Calculated properties

[LAK on r2SCAN geometries] amorphous indium gallium zinc oxide with an atomic ratio of In:Ga:Zn = 2:3:1, O atom (neighbours Ga at 1.83 Å (which has 4 O), Zn at 1.95 Å (4 O), Zn at 1.98 Å (4 O); 2.85 Å from the defect) at an O vacancy with one H 3.9 Å away (charge -1; as H on metal; the missing O was bonded to 1 In, 2 Ga and 1 Zn; the metals nearest to the vacant site are Zn at 1.5 Å, Ga at 1.8 Å, Ga at 2.1 Å, Zn at 2.6 Å and In at 3.6 Å) (remark: such values missed their lab check; a learned potential made the glass; metals trap two of the electrons, and in HSE06 such forms are almost never as stable as charge +1): ¹⁷O QCC (C_Q) = 4.86 MHz, electric field gradient asymmetry parameter = 0.24
[HSE06 on r2SCAN geometries] amorphous ternary oxide containing indium and gallium in a mole ratio of 1 to 2, O atom (bonded to 1 In and 2 Ga; 3.57 Å from the defect) at interstitial H (charge -1; as a hydroxyl; nearest metals In at 2.5 Å, In at 2.5 Å, In at 2.5 Å, Ga at 2.9 Å and Ga at 3.1 Å) (remark: such values missed their lab check; a learned potential made the glass; metals trap two of the electrons, and in HSE06 such forms are almost never as stable as charge +1; includes a lasting rearrangement of the glass): ¹⁷O QCC (C_Q) = 3.42 MHz
[HSE06 on r2SCAN geometries] amorphous ternary oxide containing indium and gallium in a mole ratio of 2 to 1, O atom (bonded to 4 In at 2.07 to 2.31 Å), defect-free, quenched sample 5 (remark: such values missed their lab check; a learned potential made the glass): ¹⁷O QCC (C_Q) = 2.64 MHz
[DFT-r2SCAN] amorphous ternary oxide containing indium and gallium in a mole ratio of 1 to 5, O atom (bonded to 3 Ga; 3.46 Å from the defect) at an O vacancy (charge +2; the missing O was bonded to 3 Ga; nearest metals Ga at 2.1 Å, Ga at 2.5 Å, Ga at 2.8 Å, Ga at 3.1 Å and Ga at 3.2 Å) (remark: such values missed their lab check; a learned potential made the glass): ¹⁷O QCC (C_Q) = 5.05 MHz, electric field gradient asymmetry parameter = 0.24
[LAK on r2SCAN geometries] amorphous indium gallium zinc oxide with an atomic ratio of In:Ga:Zn = 3:2:1, O atom (bonded to 3 In and 1 Ga; to 2 In and 1 Zn without the defect; 3.96 Å from the defect) at an O vacancy (charge +2; the missing O was bonded to 1 In and 2 Ga; nearest metals In at 1.9 Å, Ga at 2.2 Å, Ga at 2.7 Å, Ga at 3.4 Å and Ga at 3.5 Å) (remark: such values missed their lab check; a learned potential made the glass; includes a lasting rearrangement of the glass; the sign means little, as η is near 1): ¹⁷O QCC (C_Q) = 2.04 MHz
[DFT-r2SCAN] amorphous ternary oxide containing indium and zinc in a mole ratio of 2 to 1, O atom (bonded to 3 In and 1 Zn; 2.88 Å from the defect) at an O vacancy (charge 0; the missing O was bonded to 3 In; nearest metals In at 1.6 Å, In at 2.0 Å, In at 2.4 Å, Zn at 3.1 Å and In at 3.5 Å) (remark: such values missed their lab check; a learned potential made the glass): ¹⁷O QCC (C_Q) = -2.38 MHz, electric field gradient asymmetry parameter = 0.82
[HSE06 on r2SCAN geometries] amorphous indium gallium zinc oxide with an atomic ratio of In:Ga:Zn = 2:1:3, O atom (bonded to 1 In and 3 Zn; 3.29 Å from the defect) at interstitial H (charge -1; as H on metal; nearest metals Zn at 1.7 Å, In at 1.9 Å, Zn at 2.9 Å, Zn at 3.4 Å and Ga at 3.5 Å) (remark: such values missed their lab check; a learned potential made the glass; usually not the lowest form at this charge; includes a lasting rearrangement of the glass): ¹⁷O QCC (C_Q) = 3.03 MHz
[DFT-r2SCAN] amorphous In-Zn oxide (In:Zn = 1:5), O atom (bonded to 4 Zn at 1.90 to 2.10 Å), defect-free, quenched sample 6 (remark: such values missed their lab check; a learned potential made the glass): ¹⁷O QCC (C_Q) = -1.88 MHz, electric field gradient asymmetry parameter = 0.67